Relaxed structures from a DFT study of an O vacancy near the interface of orthorhombic HfO2(100) on amorphous Al2O3

They can include metastable forms and reference structures, such as a clean host or a free molecule. Learned potentials proposed many of the starting structures, and made any amorphous part.

A periodic cell (Al54Hf50O180, charge +2), relaxed in r2SCAN:
284
Lattice="11.2608 0 0 0.0512 11.2991 0 0 0 24.4026" pbc="T T T"
O 7.074 3.935 0.029
O 6.148 1.575 0.081
O 3.6 8.148 0.117
O 7.471 8.677 0.117
O 4.485 10.723 0.089
O 1.369 3.389 0.178
O 4.657 4.461 0.232
O 8.575 6.092 0.153
O 10.042 10.044 0.36
O 8.941 2.163 0.511
O 11.072 6.453 0.53
O 1.801 10.941 0.551
Hf 6.396 11.043 0.924
Hf 1.887 1.645 1.134
Hf 8.813 4.228 1.131
Hf 4.117 6.361 1.053
Hf 11.05 8.329 1.212
Hf 1.052 5.056 1.421
Hf 9.833 0.607 1.545
Hf 5.503 3.017 1.452
Hf 7.507 7.185 1.493
Hf 3.236 9.689 1.461
O 3.753 1.782 1.826
O 8.139 10.877 1.97
O 10.581 4.017 2.078
O 1.529 8.535 2.074
O 5.889 6.137 2.22
O 9.416 7.888 2.408
O 0.421 1.13 2.499
O 7.284 3.392 2.545
O 2.793 5.612 2.528
O 5.082 10.162 2.461
O 6.044 1.187 2.673
O 3.847 7.949 2.725
O 1.618 3.366 2.767
O 8.327 5.635 2.775
O 10.553 10.2 2.831
O 0.388 6.335 3.139
O 7.08 8.486 3.126
O 9.364 1.731 3.231
O 4.868 3.9 3.234
O 2.648 10.858 3.153
Hf 4.329 0.625 3.696
Hf 8.771 9.613 3.673
Hf 11.096 2.873 3.757
Hf 6.562 5.098 3.835
Hf 2.105 7.386 3.77
Hf 7.517 1.82 4.05
Hf 3.049 4.059 4.096
Hf 9.831 6.335 4.054
Hf 5.301 8.607 4.075
Hf 0.8 10.84 4.089
O 3.145 1.987 4.626
O 7.679 11.043 4.625
O 9.941 4.298 4.66
O 5.403 6.555 4.695
O 0.936 8.797 4.662
O 0.135 1.277 5.126
O 2.387 5.804 5.128
O 9.166 8.073 5.084
O 4.657 10.35 5.113
O 6.895 3.52 5.174
O 5.757 1.285 5.33
O 1.277 3.533 5.374
O 8.035 5.805 5.355
O 3.525 8.078 5.375
O 10.307 10.323 5.401
O 8.771 2.007 5.836
O 11.038 6.536 5.834
O 6.562 8.805 5.823
O 4.29 4.266 5.852
O 2.047 11.028 5.858
Hf 6.474 10.848 6.348
Hf 1.919 1.774 6.366
Hf 8.699 4.063 6.367
Hf 4.19 6.326 6.38
Hf 10.945 8.592 6.367
Hf 9.926 0.602 6.697
Hf 5.461 2.846 6.702
Hf 0.945 5.117 6.693
Hf 7.728 7.387 6.689
Hf 3.23 9.644 6.723
O 3.746 1.685 7.284
O 10.515 3.946 7.286
O 6.033 6.227 7.252
O 1.5 8.52 7.312
O 8.271 10.739 7.299
O 0.448 1.1 7.74
O 2.715 5.624 7.71
O 7.235 3.394 7.757
O 9.491 7.918 7.775
O 5.035 10.142 7.784
O 6.119 1.125 7.978
O 1.587 3.349 7.994
O 8.421 5.637 7.952
O 3.862 7.902 8.006
O 10.612 10.14 8.003
O 9.357 1.732 8.481
O 4.886 3.942 8.471
O 0.374 6.243 8.473
O 7.15 8.448 8.472
O 2.678 10.73 8.517
Hf 6.602 5.119 8.948
Hf 4.361 0.564 8.984
Hf 11.034 2.849 8.995
Hf 2.082 7.362 8.987
Hf 8.815 9.671 9.041
Hf 3.065 3.973 9.272
Hf 9.827 6.374 9.326
Hf 0.802 10.774 9.282
Hf 7.543 1.849 9.37
Hf 5.351 8.553 9.361
O 5.323 6.472 9.814
O 3.166 1.937 9.894
O 7.691 11.119 9.942
O 9.99 4.353 9.957
O 0.952 8.769 9.971
O 2.407 5.689 10.222
O 0.143 1.197 10.321
O 6.904 3.578 10.362
O 7.973 5.873 10.493
O 9.258 8.092 10.475
O 4.699 10.307 10.473
O 5.71 1.316 10.641
O 1.275 3.457 10.637
O 10.262 10.374 10.592
O 3.495 8.018 10.711
O 6.705 8.843 10.986
O 8.808 2.075 11.122
O 4.275 4.184 11.186
O 11.1 6.622 11.21
O 2.064 10.902 11.217
Hf 1.876 1.595 11.464
Hf 4.127 6.179 11.493
Hf 8.576 4.179 11.606
Hf 11.007 8.726 11.669
Hf 6.494 10.821 11.657
Hf 0.883 5.065 11.797
Hf 7.815 7.401 11.913
Hf 9.945 0.678 12.055
Hf 5.387 2.719 12.117
Hf 3.408 9.57 12.064
O 5.758 6.863 12.385
O 10.431 4.206 12.58
O 8.393 10.639 12.611
O 3.405 1.984 12.72
O 2.367 6.111 12.703
O 0.422 1.653 12.928
O 7.089 3.41 12.925
O 8.279 5.722 13.024
O 1.475 8.658 12.976
O 5.233 9.766 13.098
O 10.967 10.43 13.059
O 6.06 0.934 13.155
O 9.852 8.086 13.322
O 1.4 3.942 13.734
O 9.385 2.038 13.837
Al 10.908 3.046 13.832
O 7.454 8.207 13.782
O 2.909 10.619 13.806
Al 5.678 7.793 13.943
O 3.764 8.021 13.874
Al 1.201 10.32 13.927
Al 2.945 3.014 14.041
Al 8.662 9.549 14.033
O 4.488 3.821 14.078
Al 2.223 7.186 14.092
Al 7.874 2.77 14.343
Al 7.793 5.856 14.717
Al 6.278 0.346 14.812
O 5.992 6.104 14.807
Al 4.168 9.738 14.882
Al 10.363 7.681 15.033
Al 4.552 5.154 15.202
O 7.72 10.574 15.192
O 8.136 4.213 15.35
O 2.757 5.662 15.295
O 6.904 1.851 15.447
O 0.941 7.653 15.38
O 10.867 3.883 15.531
O 5.519 8.616 15.487
O 9.925 9.332 15.542
O 0.858 11.123 15.531
O 2.227 2.643 15.642
Al 1.347 4.349 15.654
O 9.099 6.652 15.728
O 4.906 11.222 15.721
O 3.075 9.596 16.295
Al 1.678 1.148 16.424
Al 9.387 4.045 16.599
Al 11.076 10.184 16.616
Al 8.312 10.284 16.85
Al 2.042 8.366 16.897
O 4.508 4.87 16.955
Al 6.199 8.15 17.009
Al 7.32 1.974 17.135
O 9.07 2.378 17.164
O 1.306 5 17.35
O 6.725 6.453 17.39
O 7.907 8.649 17.369
Al 4.263 10.815 17.384
O 9.839 11.018 17.478
Al 3.02 5.551 17.633
O 7.318 0.281 17.678
O 2.754 0.569 17.672
O 0.515 1.541 17.683
Al 8.587 6.886 17.73
O 3.065 7.272 17.748
O 0.706 9.173 17.753
O 6.473 3.205 17.885
Al 6.032 4.854 17.885
O 5.226 9.31 17.878
O 8.999 5.064 17.978
Al 10.11 1.344 18.145
O 10.371 7.108 18.225
Al 0.268 5.784 18.616
O 5.016 0.233 18.892
Al 1.675 1.075 19.111
Al 0.059 8.313 19.29
Al 6.881 0.068 19.384
O 3.16 5.324 19.409
O 1.242 6.976 19.475
O 5.882 4.943 19.636
Al 4.957 9.2 19.585
O 10.127 2.091 19.749
O 1.676 2.816 19.735
O 7.984 6.795 19.696
O 10.821 4.701 19.8
Al 3.064 7.222 19.824
O 3.188 9.153 19.817
O 4.977 7.46 19.859
O 0.541 11.158 19.893
Al 9.014 5.097 19.977
O 8.676 0.139 20.078
O 9.794 8.871 20.098
O 6.717 1.599 20.294
O 4.438 2.812 20.268
O 8.085 3.656 20.301
Al 3.043 3.836 20.295
Al 6.299 6.455 20.334
O 6.388 9.96 20.3
O 2.801 0.528 20.4
Al 4.501 1.056 20.366
Al 0.08 3.154 20.415
Al 6.239 3.367 20.427
Al 8.522 1.921 20.631
Al 10.208 10.568 20.622
Al 2.055 10.219 20.718
O 0.821 8.922 20.948
Al 8.883 7.683 21.141
O 9.268 5.966 21.569
O 3.019 7.156 21.806
O 5.002 0.296 21.922
O 2.499 4.264 21.958
O 7.705 8.704 22.02
O 0.199 2.713 22.112
O 6.405 6.24 22.064
Al 6.332 10.251 22.058
O 6.162 3.508 22.243
O 8.669 2.044 22.395
O 0.459 6.327 22.427
Al 0.281 8.088 22.391
O 2.763 10.096 22.397
O 10.292 10.556 22.376
O 5.268 8.875 22.526
Al 2.116 5.879 22.65
Al 3.57 8.546 22.802
Al 1.764 2.956 22.923
O 9.826 7.978 22.869
Al 3.665 0.157 23.084
Al 6.55 7.763 23.101
Al 7.204 2.473 23.346
Al 10.015 5.978 23.289
O 2.721 1.589 23.394
Al 10.119 2.447 23.414
Al 6.009 4.964 23.382
Al 8.815 9.57 23.384
O 7.408 10.849 23.372
O 9.995 4.203 23.77
O 0.826 8.9 23.819
Al 0.275 10.651 23.79
O 11.113 1.102 24.228
O 5.87 6.662 24.312
O 2.402 5.821 24.373

A periodic cell (Al54Hf50O180, charge +2), relaxed in r2SCAN:
284
Lattice="11.2608 0 0 0.0512 11.2991 0 0 0 24.4026" pbc="T T T"
O 6.179 1.573 0.131
O 7.09 3.96 0.083
O 7.484 8.679 0.106
O 4.534 10.686 0.118
O 1.414 3.412 0.19
O 8.6 6.125 0.169
O 3.627 8.138 0.158
O 4.656 4.459 0.263
O 10.039 10.082 0.327
O 8.907 2.189 0.477
O 11.097 6.495 0.515
O 1.87 10.983 0.494
Hf 6.406 11.061 0.982
Hf 4.138 6.357 1.077
Hf 1.906 1.675 1.159
Hf 8.827 4.274 1.153
Hf 11.055 8.373 1.201
Hf 1.069 5.087 1.425
Hf 5.526 3.032 1.487
Hf 7.524 7.224 1.516
Hf 3.256 9.703 1.496
Hf 9.839 0.644 1.56
O 3.774 1.803 1.833
O 8.161 10.899 1.968
O 10.602 4.035 2.067
O 1.536 8.572 2.056
O 5.9 6.185 2.238
O 9.431 7.931 2.397
O 0.435 1.164 2.502
O 2.799 5.646 2.531
O 5.093 10.197 2.496
O 7.303 3.427 2.579
O 6.058 1.215 2.704
O 1.632 3.403 2.775
O 8.34 5.674 2.783
O 3.85 7.987 2.75
O 10.565 10.246 2.809
O 0.397 6.367 3.127
O 7.093 8.531 3.131
O 2.653 10.905 3.14
O 9.37 1.77 3.224
O 4.878 3.944 3.246
Hf 4.337 0.669 3.727
Hf 8.79 9.66 3.693
Hf 11.104 2.923 3.773
Hf 2.106 7.431 3.783
Hf 6.575 5.143 3.859
Hf 7.529 1.87 4.088
Hf 3.058 4.107 4.115
Hf 9.847 6.382 4.068
Hf 5.314 8.652 4.101
Hf 0.807 10.893 4.096
O 3.152 2.039 4.628
O 0.937 8.85 4.635
O 7.68 11.092 4.622
O 9.936 4.342 4.655
O 5.425 6.603 4.715
O 0.138 1.33 5.126
O 2.399 5.859 5.136
O 9.172 8.118 5.068
O 4.662 10.403 5.127
O 6.892 3.578 5.203
O 5.764 1.344 5.351
O 1.28 3.589 5.374
O 8.045 5.859 5.368
O 3.539 8.133 5.377
O 10.31 10.375 5.38
O 8.78 2.07 5.837
O 11.059 6.59 5.816
O 6.562 8.864 5.835
O 4.287 4.322 5.868
O 2.055 11.085 5.851
Hf 1.929 1.837 6.379
Hf 8.693 4.125 6.392
Hf 4.198 6.392 6.401
Hf 10.959 8.647 6.365
Hf 6.472 10.909 6.376
Hf 9.936 0.655 6.7
Hf 5.46 2.913 6.739
Hf 0.964 5.182 6.709
Hf 7.717 7.442 6.706
Hf 3.247 9.706 6.737
O 3.75 1.744 7.288
O 10.519 4.03 7.28
O 6.027 6.283 7.28
O 1.527 8.563 7.265
O 8.281 10.799 7.272
O 0.458 1.171 7.731
O 2.733 5.694 7.732
O 9.485 7.98 7.714
O 7.237 3.462 7.789
O 5.041 10.22 7.804
O 6.111 1.195 7.994
O 1.608 3.427 7.984
O 8.396 5.701 7.969
O 3.888 7.976 8.007
O 10.634 10.211 7.979
O 9.358 1.789 8.466
O 4.883 4.013 8.507
O 0.385 6.309 8.461
O 7.141 8.519 8.502
O 2.688 10.795 8.516
Hf 4.347 0.651 9.019
Hf 11.048 2.921 8.98
Hf 6.578 5.21 9.009
Hf 2.098 7.439 8.986
Hf 8.843 9.719 9.016
Hf 3.06 4.088 9.316
Hf 9.825 6.411 9.312
Hf 0.822 10.854 9.293
Hf 7.54 1.93 9.366
Hf 5.349 8.632 9.407
O 3.169 2.044 9.913
O 5.309 6.569 9.867
O 0.925 8.831 9.875
O 7.683 11.165 9.903
O 9.979 4.391 9.956
O 0.157 1.29 10.299
O 2.399 5.811 10.273
O 9.227 8.127 10.318
O 6.87 3.647 10.398
O 7.995 5.929 10.528
O 4.715 10.399 10.513
O 5.707 1.397 10.65
O 1.256 3.545 10.574
O 10.306 10.416 10.582
O 3.496 8.157 10.683
O 8.793 2.148 11.086
O 6.638 8.907 11.146
O 11.026 6.633 11.22
O 2.084 11.041 11.194
O 4.214 4.309 11.266
Hf 1.864 1.758 11.535
Hf 8.588 4.242 11.626
Hf 4.065 6.367 11.6
Hf 10.976 8.698 11.599
Hf 6.538 10.942 11.638
Hf 0.845 5.06 11.84
Hf 9.967 0.755 11.942
Hf 7.826 7.439 11.976
Hf 5.369 2.859 12.095
Hf 3.345 9.716 12.062
O 5.878 6.665 12.42
O 8.418 10.837 12.496
O 10.427 4.155 12.613
O 1.496 8.716 12.65
O 3.508 1.831 12.728
O 2.279 6.045 12.816
O 0.36 1.494 12.9
O 9.419 8.352 12.9
O 7.039 3.624 12.985
O 6.428 1.199 13.125
O 8.408 5.742 13.068
O 10.88 10.335 13.245
O 1.464 3.606 13.393
O 3.916 7.838 13.403
O 5.307 10.222 13.377
O 9.352 1.938 13.71
Al 10.922 2.928 13.808
Al 9.198 9.923 13.809
Al 5.633 7.45 14.034
O 2.826 10.417 13.957
Al 7.716 2.434 14.141
Al 2.893 2.845 14.066
O 7.329 7.996 14.051
Al 1.156 9.794 14.114
O 4.423 3.657 14.159
Al 2.475 7.079 14.205
Al 6.271 0.167 14.608
Al 7.7 5.371 14.627
O 5.979 5.835 14.886
Al 4.223 9.852 14.969
O 7.863 10.507 15.02
O 1.545 8.226 15.205
O 8.125 3.825 15.321
Al 4.54 4.945 15.29
Al 8.509 7.947 15.342
O 3.037 5.899 15.442
O 9.885 9.038 15.381
O 6.907 1.613 15.45
O 5.156 8.338 15.519
O 2.146 2.27 15.61
O 10.803 3.494 15.606
O 0.752 10.829 15.616
O 5.057 11.196 15.825
O 8.671 6.324 15.863
Al 1.759 0.686 16.391
O 3.174 9.864 16.507
Al 0.937 3.21 16.606
Al 9.281 3.691 16.634
Al 10.924 9.827 16.562
Al 8.164 10.315 16.761
Al 2.183 8.508 16.883
O 7.767 8.54 16.927
O 4.406 4.612 17.026
Al 5.999 7.973 17.025
Al 7.283 1.835 17.107
O 9.041 2.072 17.322
O 1.262 4.768 17.43
Al 2.949 5.559 17.414
O 9.754 10.784 17.39
O 0.535 1.68 17.522
Al 4.37 10.865 17.488
O 6.56 6.335 17.564
O 7.171 0.151 17.698
Al 8.512 6.487 17.747
O 0.696 9.031 17.738
O 2.782 0.618 17.801
O 3.056 7.282 17.756
O 6.493 3.102 17.871
O 5.338 9.296 17.932
Al 5.887 4.681 17.979
O 9.038 4.785 18.013
O 10.283 6.974 18.217
Al 10.099 1.01 18.394
Al 0.254 5.723 18.641
O 4.987 0.211 19.034
Al 1.605 1.091 19.089
Al 11.259 8.239 19.213
O 3.124 5.315 19.304
Al 6.873 0.081 19.436
O 0.138 0.043 19.451
O 1.204 6.964 19.492
Al 5.063 9.116 19.634
O 1.673 2.813 19.713
O 5.774 4.798 19.728
O 8.002 6.651 19.684
Al 3.084 7.148 19.739
O 10.126 2.224 19.768
O 3.283 9.086 19.805
O 8.779 0.194 19.889
O 10.853 4.739 19.92
O 5.026 7.378 19.851
Al 9.045 5.031 20.083
O 9.768 8.815 20.071
Al 3.051 3.861 20.251
Al 6.304 6.321 20.332
O 6.452 9.953 20.349
O 2.598 0.446 20.448
Al 4.33 0.994 20.449
O 6.78 1.563 20.383
O 4.378 2.735 20.359
O 8.027 3.679 20.407
Al 0.109 3.174 20.471
Al 8.562 1.967 20.633
Al 6.21 3.277 20.576
Al 10.242 10.518 20.565
Al 2.25 10.063 20.794
O 0.767 9.115 20.858
Al 8.885 7.644 21.154
O 9.263 5.961 21.635
O 3.024 7.165 21.781
O 4.915 0.241 21.947
O 2.496 4.299 21.92
O 7.714 8.652 22.017
O 6.414 6.178 22.069
Al 6.294 10.257 22.102
O 0.259 2.719 22.15
Al 0.284 8.173 22.347
O 10.328 10.611 22.316
O 8.731 2.041 22.399
O 6.162 3.431 22.354
O 0.47 6.413 22.395
O 2.834 10.009 22.447
O 5.298 8.825 22.518
Al 2.108 5.907 22.635
Al 3.631 8.469 22.848
Al 1.826 2.992 22.94
O 9.846 8.027 22.85
Al 6.584 7.715 23.094
Al 3.629 0.121 23.189
Al 10.048 6.017 23.323
O 2.761 1.611 23.385
Al 10.16 2.479 23.421
Al 6.009 4.933 23.418
Al 8.796 9.569 23.385
O 7.412 10.855 23.355
Al 7.313 2.45 23.454
O 10.032 4.232 23.788
O 0.829 8.959 23.786
Al 0.263 10.699 23.774
O 11.121 1.134 24.257
O 5.882 6.646 24.311
O 2.413 5.835 24.354

A periodic cell (Al54Hf50O180, charge +2), relaxed in r2SCAN:
284
Lattice="11.2608 0 0 0.0512 11.2991 0 0 0 24.4026" pbc="T T T"
O 6.177 1.566 0.118
O 7.077 3.938 0.072
O 3.602 8.144 0.119
O 7.45 8.689 0.127
O 4.484 10.715 0.092
O 1.389 3.39 0.182
O 4.659 4.456 0.242
O 8.578 6.101 0.167
O 10.035 10.042 0.362
O 8.914 2.173 0.488
O 11.08 6.447 0.535
O 1.805 10.943 0.534
Hf 6.4 11.031 0.922
Hf 4.126 6.362 1.048
Hf 1.9 1.642 1.13
Hf 8.818 4.252 1.141
Hf 11.051 8.322 1.202
Hf 1.068 5.063 1.419
Hf 9.831 0.626 1.541
Hf 5.521 3.025 1.467
Hf 7.506 7.203 1.499
Hf 3.241 9.695 1.462
O 3.76 1.803 1.834
O 8.14 10.898 1.967
O 10.59 4.028 2.073
O 1.53 8.555 2.064
O 5.885 6.169 2.237
O 9.419 7.917 2.409
O 0.421 1.166 2.492
O 2.8 5.643 2.533
O 5.084 10.19 2.47
O 7.293 3.423 2.574
O 6.049 1.216 2.704
O 3.85 7.981 2.732
O 1.624 3.403 2.789
O 8.332 5.664 2.791
O 10.55 10.247 2.832
O 0.392 6.364 3.138
O 7.084 8.517 3.13
O 2.649 10.901 3.137
O 9.364 1.762 3.228
O 4.876 3.932 3.248
Hf 4.326 0.672 3.697
Hf 8.771 9.655 3.67
Hf 11.093 2.917 3.761
Hf 6.566 5.138 3.847
Hf 2.104 7.427 3.767
Hf 7.52 1.871 4.067
Hf 3.056 4.107 4.105
Hf 9.837 6.385 4.058
Hf 5.304 8.657 4.074
Hf 0.801 10.894 4.079
O 3.154 2.039 4.631
O 0.94 8.851 4.641
O 7.682 11.093 4.625
O 9.942 4.344 4.668
O 5.426 6.608 4.714
O 0.143 1.332 5.124
O 2.401 5.86 5.142
O 9.172 8.126 5.076
O 4.666 10.409 5.116
O 6.9 3.581 5.207
O 5.766 1.351 5.359
O 1.286 3.59 5.397
O 8.045 5.864 5.379
O 3.536 8.139 5.368
O 10.316 10.384 5.396
O 8.781 2.079 5.844
O 11.055 6.595 5.828
O 6.562 8.869 5.834
O 2.058 11.094 5.849
O 4.296 4.33 5.874
Hf 1.939 1.837 6.37
Hf 8.7 4.13 6.384
Hf 4.206 6.397 6.384
Hf 10.961 8.652 6.352
Hf 6.481 10.916 6.352
Hf 9.944 0.67 6.686
Hf 5.471 2.924 6.731
Hf 0.966 5.188 6.705
Hf 7.724 7.454 6.696
Hf 3.255 9.718 6.71
O 3.759 1.764 7.29
O 10.518 4.045 7.304
O 6.036 6.296 7.284
O 1.528 8.593 7.275
O 8.281 10.823 7.281
O 0.459 1.187 7.731
O 2.738 5.707 7.737
O 9.49 7.997 7.732
O 7.243 3.483 7.805
O 5.048 10.239 7.797
O 6.129 1.218 8.011
O 1.601 3.447 8.033
O 8.405 5.719 7.992
O 3.897 7.992 7.992
O 10.625 10.224 7.982
O 9.366 1.82 8.484
O 4.894 4.032 8.524
O 0.392 6.33 8.467
O 7.153 8.546 8.503
O 2.703 10.819 8.505
Hf 4.372 0.667 9.002
Hf 11.044 2.946 8.996
Hf 6.581 5.227 9.006
Hf 2.113 7.452 8.969
Hf 8.833 9.759 9.011
Hf 0.828 10.857 9.249
Hf 3.067 4.115 9.326
Hf 9.835 6.459 9.303
Hf 7.553 1.964 9.38
Hf 5.345 8.67 9.375
O 3.196 2.063 9.9
O 5.33 6.603 9.859
O 0.927 8.838 9.87
O 7.705 11.216 9.922
O 10.031 4.439 10.001
O 0.177 1.295 10.289
O 2.413 5.838 10.277
O 6.906 3.682 10.442
O 9.244 8.178 10.357
O 4.732 10.436 10.506
O 8.021 5.955 10.555
O 10.33 10.459 10.589
O 5.711 1.445 10.688
O 1.311 3.563 10.687
O 3.513 8.179 10.667
O 8.847 2.202 11.115
O 6.649 8.963 11.107
O 11.058 6.683 11.21
O 2.09 10.991 11.174
O 4.262 4.347 11.274
Hf 1.912 1.675 11.451
Hf 8.63 4.293 11.649
Hf 4.099 6.4 11.588
Hf 11.034 8.771 11.59
Hf 6.547 10.991 11.659
Hf 0.84 5.143 11.845
Hf 7.812 7.522 11.907
Hf 10.015 0.792 11.963
Hf 5.405 2.925 12.13
Hf 3.406 9.711 12.083
O 5.931 6.706 12.381
O 8.451 10.828 12.497
O 3.44 1.931 12.73
O 10.464 4.214 12.666
O 1.507 8.734 12.672
O 2.305 6.062 12.805
O 0.439 1.709 12.886
O 7.094 3.712 13.038
O 9.556 8.288 12.995
O 6.465 1.248 13.15
O 8.497 5.87 13.153
O 5.314 10.262 13.323
O 10.892 10.413 13.258
O 3.962 7.853 13.376
O 9.354 1.933 13.734
Al 10.842 2.972 13.879
O 7.405 8.105 13.934
Al 9.187 10.014 13.902
O 2.858 10.425 13.936
O 1.401 3.882 14.006
Al 5.722 7.507 14.017
Al 2.904 2.829 14.145
Al 7.717 2.454 14.185
O 4.444 3.657 14.17
Al 2.513 7.113 14.196
Al 1.188 9.831 14.155
Al 7.67 5.324 14.631
Al 9.009 7.596 14.589
Al 6.295 0.204 14.658
O 5.987 5.866 14.817
Al 4.237 9.87 14.992
O 7.881 10.573 15.069
O 1.549 8.223 15.207
Al 4.568 4.977 15.286
O 8.121 3.823 15.362
O 3.063 5.907 15.401
O 9.882 9 15.369
O 6.862 1.673 15.478
O 5.263 8.399 15.479
O 0.77 10.844 15.633
O 2.153 2.324 15.706
O 10.726 3.536 15.656
O 8.713 6.363 15.748
Al 1.158 3.875 15.845
O 5.047 11.23 15.81
Al 1.58 0.832 16.528
O 3.212 9.807 16.481
Al 10.949 9.794 16.571
Al 9.253 3.731 16.716
Al 8.195 10.162 16.791
Al 2.203 8.503 16.913
O 4.446 4.632 17.009
Al 6.063 8.02 17.028
Al 7.239 1.804 17.145
O 1.306 4.952 17.247
O 7.807 8.488 17.2
O 8.984 2.11 17.362
O 9.771 10.728 17.412
Al 3.024 5.585 17.493
O 6.54 6.338 17.486
Al 4.328 10.88 17.474
Al 8.482 6.711 17.635
O 7.222 0.102 17.672
O 0.412 1.343 17.747
O 2.771 0.597 17.793
O 3.112 7.301 17.77
O 0.719 9.019 17.764
O 6.451 3.067 17.932
O 5.293 9.305 17.918
Al 5.945 4.697 17.964
O 8.9 4.914 17.977
O 10.29 6.997 18.19
Al 10.013 1.006 18.335
Al 0.253 5.731 18.545
O 5.03 0.229 18.986
Al 1.63 1.063 19.15
O 3.156 5.302 19.316
Al 11.283 8.203 19.262
Al 6.885 0.026 19.399
O 1.222 6.897 19.441
Al 4.988 9.148 19.616
O 1.693 2.819 19.714
O 5.841 4.833 19.711
O 7.955 6.718 19.692
O 10.198 2.07 19.813
O 10.813 4.677 19.751
Al 3.061 7.176 19.772
O 3.207 9.129 19.828
O 8.83 0.139 19.857
O 4.978 7.41 19.876
O 0.525 11.086 19.898
Al 9.008 5.06 19.954
O 9.773 8.795 20.087
Al 3.081 3.834 20.246
O 4.45 2.759 20.327
O 8.094 3.63 20.337
Al 6.282 6.372 20.329
O 6.428 9.927 20.335
Al 4.42 1.015 20.421
O 6.821 1.519 20.36
Al 0.112 3.169 20.419
O 2.733 0.511 20.475
Al 6.269 3.274 20.497
Al 8.595 1.922 20.629
Al 10.239 10.466 20.62
Al 2.039 10.163 20.714
O 0.797 8.863 20.931
Al 8.856 7.621 21.124
O 9.28 5.929 21.56
O 3.013 7.137 21.791
O 4.97 0.262 21.944
O 2.544 4.263 21.932
O 7.714 8.653 22.036
O 0.243 2.754 22.128
O 6.394 6.199 22.071
Al 6.302 10.246 22.081
O 6.212 3.442 22.3
O 8.727 2.002 22.398
O 0.465 6.294 22.434
Al 0.277 8.051 22.393
O 2.741 10.054 22.403
O 10.257 10.516 22.369
O 5.263 8.849 22.524
Al 2.128 5.86 22.636
Al 3.564 8.514 22.793
Al 1.812 2.971 22.922
O 9.829 7.938 22.89
Al 3.625 0.123 23.097
Al 6.544 7.733 23.092
Al 10.014 5.971 23.282
O 2.732 1.587 23.41
Al 7.296 2.441 23.415
Al 10.157 2.46 23.401
Al 6.017 4.927 23.388
Al 8.809 9.541 23.381
O 7.406 10.839 23.362
O 9.989 4.205 23.78
O 0.815 8.893 23.81
Al 0.258 10.64 23.785
O 11.106 1.096 24.221
O 5.882 6.648 24.32
O 2.414 5.814 24.365
